Simulation summary

According to DFT (r2SCAN), K$_{2}$BaMo$_{2}$O$_{8}$ (potassium barium molybdenum oxide) (R$\bar{3}$m, no. 166) has a magnetic moment per atom of 0.00 μB/atom. At the DD-r2SCANH with spin-orbit coupling level, F$_{5}$H$_{3}$Sr (P1, no. 1) shows a computed bandgap of 13.55 eV. At the hybrid DFT (HSE06) level, θ-Al2O3 (C2/m) shows a computed minimum direct energy gap of 6.88 eV. As measured, Al2O3 (hR10, R-3c) has a band gap of 8.7 eV (ceramic, >99% purity). At the DFT (r2SCAN) level, LiMg$_{2}$Ni$_{2}$Sb$_{2}$ (lithium magnesium nickel antimonide) (R3m, no. 160) shows a density of 5.96 g/cm³, an atomisation energy per atom of 3.21 eV atom⁻¹ and a DOS at the Fermi level of 0.241 per eV per atom. At the optB86b-vdW level, Mg$_{2}$Al$_{2}$Se$_{5}$ (magnesium aluminum selenide) (P$\bar{3}$m1, no. 164) shows a formation energy of -1.05 eV atom⁻¹. At the PET-MAD, by classical dynamics at 300 K level, YPtP (P-6m2) (temperature: 1600) shows a coefficient of linear thermal expansion (CLTE) at 300 K from MD simulations using a universal machine-learning potential of 12.2 ppm/K. According to DFT (r2SCAN), LiSrPd intermetallic (P4/nmm, no. 129) has an atomic volume of 23.7 Å3/atom. According to a calculation of effective masses (r2SCAN on HSE06's structure, without spin-orbit coupling), Ag$_{2}$Se (silver selenide) (P4/nmm, no. 129) has a ⟨m$_{h}$*⟩ of 0.66 mₑ, a DOS effective mass of electrons m$_{de}$ of 0.31 mₑ, an effective electron mass m$_{n}$* in the direction of lowest mass of 0.18 mₑ, a m*$_{e}$ along the heaviest axis of 1.07 mₑ, an energy of the next band above the CBM at the same k-point, relative to the CBM of 0.68 eV and a DOS effective mass m$_{d}$* for holes of 1.12 mₑ. Experimentally, Ag2Se (P212121) has a hole mass of 0.54 m_e and an electron mass of 0.12 m_e.